When VCr2Ir3 (Cmmm) is calculated with r²SCAN, the field gradient Vzz (V) is -0.81 ×10²¹ V/m², the field gradient's asymmetry (V) is 0.97, the quadrupole coupling size (V) is 1.02 MHz, the highest NQR line (V) is 0.197 MHz, the field gradient Vzz (Cr) is 0.80 ×10²¹ V/m² and the field gradient's asymmetry (Cr) is 0.63.

When intermetallic SrAu2GaAl (No. 129) is calculated with r²SCAN, the field gradient Vzz (Sr) is 1.98 ×10²¹ V/m², the field gradient's asymmetry (Sr) is 0.00, the quadrupole coupling size (Sr) is 14.6 MHz, the highest NQR line (Sr) is 2.43 MHz, the field gradient Vzz (Ga) is -3.18 ×10²¹ V/m² and the field gradient's asymmetry (Ga) is 0.00.

When RbK2PuF6 (P21/c) is calculated with r2SCAN+U, the field gradient Vzz (Rb) is -5.94 ×10²¹ V/m², the field gradient's asymmetry (Rb) is 0.37, the quadrupole coupling size (Rb) is 19.2 MHz, the highest NQR line (Rb) is 9.81 MHz, the field gradient Vzz (K) is -1.86 ×10²¹ V/m² and the field gradient's asymmetry (K) is 0.82.

When intermetallic BaSn2 (No. 141) is calculated with r²SCAN, the field gradient Vzz (Ba) is -1.27 ×10²¹ V/m², the field gradient's asymmetry (Ba) is 0.00, the quadrupole coupling size (Ba) is 7.26 MHz, the highest NQR line (Ba) is 3.63 MHz, the field gradient Vzz (Sn) is -15.8 ×10²¹ V/m² and the field gradient's asymmetry (Sn) is 0.72.

When yttrium iron gallium germanide (Y4FeGa6Ge6) (No. 229) is calculated with r²SCAN, the field gradient Vzz (Y) is 3.19 ×10²¹ V/m², the field gradient's asymmetry (Y) is 0.00, the field gradient Vzz (Fe) is 0.00 ×10²¹ V/m², the field gradient Vzz (Ga) is 5.90 ×10²¹ V/m², the field gradient's asymmetry (Ga) is 0.00 and the quadrupole coupling size (Ga) is 24.4 MHz.

We ran r²SCAN on LaY2Ag2Al7 (R-3m) and found that its field gradient Vzz (La) is 5.28 ×10²¹ V/m², its field gradient's asymmetry (La) is 0.00, its quadrupole coupling size (La) is 26.3 MHz, its highest NQR line (La) is 5.63 MHz, its field gradient Vzz (Y) is 0.91 ×10²¹ V/m² and its field gradient's asymmetry (Y) is 0.00.

We ran r²SCAN on intermetallic Ti2Mn4Ga3 (No. 12) and found that its field gradient Vzz (Ti) is -3.19 ×10²¹ V/m², its field gradient's asymmetry (Ti) is 0.44, its quadrupole coupling size (Ti) is 19.0 MHz and its highest NQR line (Ti) is 3.99 MHz.

We ran r²SCAN on intermetallic Zr5Co2Bi (No. 140) and found that its field gradient Vzz (Co) is -2.68 ×10²¹ V/m², its field gradient's asymmetry (Co) is 0.87, its quadrupole coupling size (Co) is 27.2 MHz, its highest NQR line (Co) is 5.35 MHz, its field gradient Vzz (Bi) is 13.4 ×10²¹ V/m² and its field gradient's asymmetry (Bi) is 0.00.